{"compound": "Si: silicon with 4 Si added, in charge state +2, structure aa3b36", "method": "DFT (r2SCAN)", "energy change from the start [eV]": -0.61}